At the DFT (PBEsol) level, cubic aluminum arsenide shows an incompressibility of 72 GPa. As measured, it has a bulk modulus of 77.2 GPa.
According to GW (G0W0@PBE), zinc-blende aluminum phosphide (under biaxial strain of -3% in the (001) plane) has a calculated direct band gap of 4.253 eV. Measurements on unstrained AlP (zincblende, F-43m) find a smallest direct gap of 3.63 eV (at zone centre, extrapolated to 0 K).